Computed values

HfNb₂C₃ (space group C2/m), ordered, space group C2/m, 39% unlike pairs
functional: PET-OMAD-S (machine-learned potential)
formation energy: -0.78 eV per atom

HgZn₅S₆ (space group P3m1)
functional: vdW-DF-cx
remark: doubtful: it includes the strain energy of another functional's geometry
formation energy: -0.74 eV per atom

TiSnS₂Se₂ (space group Cm)
functional: PET-OMat-S (machine-learned potential)
formation energy: -0.73 eV per atom

InB5P2Sb4 (space group P3m1)
functional: MACE-MPA-0 (machine-learned potential)
formation energy: 0.27 eV per atom